Calculations on PdSnS2Te (C2/m) with r²SCAN+rVV10 yield a cell volume per atom of 26.2 Å³ per atom. Calculations on HfMnPd (#107) with DFT-PBEsol yield a cell volume per atom of 16.1 Å³ per atom.